YGaAlN$_{3}$ in Imm2 was studied in GW (G0W0@PBE), where its calculated band gap equals 2.2 eV.

Within DFT-PBE, Hf$_{2}$TiC$_{3}$ in P$\bar{3}$m1 is found to have a volume of 12 Å³ per atom.

YScGaN$_{3}$ in P3m1 (using the YScInN$_{3}$ cell parameters) was studied in DFT-PBEsol, where its calculated smallest direct gap equals 1.830 eV.

Within PBEsol+D3, MgZnCl$_{4}$ in C2/m is found to have a lowest optical phonon at the zone centre (negative if imaginary) of 97.70 cm⁻¹.